DFT results

Crystal, Space group, Case, Functional, Remark, Result, measured
monoclinic O4ScTa, "P21, no. 4", -, HSE06, -, calculated smallest direct gap 4.697 eV, -
monoclinic In2O3, "C2/m, no. 12", -, PBE, -, calculated band gap 0.97 eV, "In2O3 (Ia-3): band gap = 2.62 eV (single crystal, indirect forbidden transition, optical absorption)"
PtRh3CuAl3, P4mm, -, PET-OMat-S (machine-learned potential), -, elastic constant C44 104.1 GPa; Poisson's ratio (Hill average) 0.315; longitudinal speed of sound in a polycrystal 5.449 km/s; transverse speed of sound in a polycrystal 2.834 km/s; elastic Debye temperature 395.5 K, -
SnBe4SSe4, Imm2, -, PBEsol, -, formation energy -0.63 eV/atom, -
rhombohedral GeI2LaY, "R3m, no. 160", "+3% equibiaxial strain in (0001), other strain components zero", LDA, -, "energy relative to the unstrained cell 15.61 meV/atom; mean in-plane stress, positive in tension 2.392 GPa", -
monoclinic AlInN4Sc2, "C2/m, no. 12", -, PBE, -, lowest optical phonon at the zone centre (negative if imaginary) 143.2 cm⁻¹; mean electronic relative permittivity 8.455; long-wavelength refractive index (mean over directions) 2.908, -
tetragonal BaCaNb2O6, "P4/mmm, no. 123", -1.5% equibiaxial strain in (001), revPBE, doubtful, density of states within about 0.2 eV of the Fermi level 0.258 states/eV per atom, -
tetragonal CaCu2O8Sb2Sr2, "I4/mmm, no. 139", -, LDA+U, doubtful, density of states within about 0.4 eV of the Fermi level 0.158 states/eV per atom, -
cubic AuGa3, "Fm-3m, no. 225", -, PBEsol, -, volume 17.5 Å³/atom, -
orthorhombic Cd3MgSe4, "Amm2, no. 38", +3% [100] uniaxial strain, PBE, -, lattice constant a 4.487 Å; lattice constant b 8.706 Å; lattice constant c 12.02 Å; density 4.793 g/cm³; mean distance to the nearest neighbour 2.648 Å; shortest distance from Cd to its first shell of neighbours 2.679 Å, -
CaCu3Ti4O12, Im-3, -1.5% biaxial strain in the (111) plane, PET-OMat-S (machine-learned potential), -, "energy relative to the unstrained cell 5.172 meV/atom; mean in-plane stress, positive in tension -5.431 GPa", -
SnSiGe2, R3m, +1% biaxial strain in the (0001) plane, PBE, -, volume 26.2 Å³/atom, -
monoclinic O6Pb2RuZr, "C2/m, no. 12", -, SevenNet-0 (machine-learned potential), -, lowest optical phonon at the zone centre (negative if imaginary) 21.23 cm⁻¹, -
tetragonal B4Co4La, "P42/n, no. 86", -, PBE, -, lattice constant a 7.115 Å; lattice constant c 3.797 Å, "a = 7.151, c = 3.811 Å (298 K)"
SSeW, -, "sheet, biaxially strained in plane by +1.6%", PBE, -, "energy relative to the unstrained cell 7.342 meV/atom; mean in-plane stress, positive in tension 2.388 N/m", -
γ''-FeN, -, -1.6% [110] uniaxial strain, PBEsol, without LO-TO splitting, highest zone-center phonon frequency 659 cm-1, -